At the PBEsol level, S diffusion along the coincidence interface of Rh(111) with Ta-terminated WC-type TaN(0001) (matched at 16:13 surface cells, rotated by 13.9°, TaN strained by 1.5% and 1.5%) (remark: the same calculation in r2SCAN missed its lab check; an idealized interface; may depend on the cell's width) shows an energy change on segregation from the lowest-energy site in bulk Rh (negative if energetically favourable) of -0.75 eV.
At the RPBE level, grain-boundary diffusion of Si along the Σ11 (113)[1-10] symmetric tilt boundary of fcc Rh (remark: the same calculation in r2SCAN missed its lab check) shows an energy change on segregation from the lowest-energy site in bulk Rh (negative if energetically favourable) of -0.29 eV.
According to r2SCAN, interfacial diffusion of Al at the Rh(111)/α-quartz SiO₂(0001) coincidence interface with O termination (13:4 surface unit cells, twist angle 13.9°, in-plane strain in SiO₂ of -1.5% and -1.5%) (remark: this method missed its lab check; an idealized interface; metastable, as the host can rebuild around the defect) has an energy change on segregation from the lowest-energy site in bulk Rh (negative if energetically favourable) of -2.52 eV.
At the PBEsol level, W diffusion along the coincidence interface of Rh(111) with Si-terminated 3C-SiC(111) (4:3 surface unit cells, twist angle 30°, in-plane strain in SiC of 0.7% and 0.7%) (remark: the same calculation in r2SCAN missed its lab check; an idealized interface) shows an energy change on segregation from the lowest-energy site in bulk Rh (negative if energetically favourable) of -0.07 eV.